First-principles data

pseudobrookite-type Sc2TiO5, biaxial ε∥ = +0.8%, (001) plane | rigid-ion Morse (force field) | cell volume per atom 13 A^3/atom
Sr3V2O8 (space group C2, #5), +1.6% biaxial strain in (001), no Poisson relaxation | PBEsol (remark: doubtful) | electron band mass 2.04 mₑ
VSn3S6Se2 (space group C2, #5) | SevenNet-l3i5 (machine-learned potential) (remark: without LO-TO splitting) | top zone-centre optical mode 289 cm⁻¹
CoPt3 (space group P4/nmm, #129) | PBEsol | min. optical phonon freq. at Γ (imag. as negative) 44.58 cm⁻¹
YCoIn5 (space group P4/mmm, #123), uniaxial strain ∥ [001]: +2.4%, transverse dimensions constant | BLYP | D(E) averaged from about 0.2 eV below to about 0.2 eV above EF 0.474 states/eV per atom | total energy per atom referenced to zero strain 3.683 meV/atom | applied uniaxial stress (σ > 0 for tension) 1.777 GPa
beta-Nb2C (space group P-31m, #162), -1% [11-20] uniaxial strain | PET-OMAD-S (machine-learned potential) | cell volume per atom 14 A^3/atom
Pb2Cd2S3Se (space group Pmm2) | r2SCAN | strong optical absorption onset E_onset at 10 μm⁻¹ 2.420 eV | spectral reflectance at 589 nm 26.29 % | n(589 nm) 3.093 | optical extinction coefficient at a wavelength of 589 nm 0.180 | n(193 nm) 1.508 | optical extinction coefficient at a wavelength of 193 nm 1.859
Ca3MnBi2O9 (space group P-3m1, #164) | HSEsol | D(E) averaged from about 0.4 eV below to about 0.4 eV above EF 0.068 states/eV per atom | spin polarization near the Fermi level 10.35 % | highest spin moment of any atom 3.017 Bohr magnetons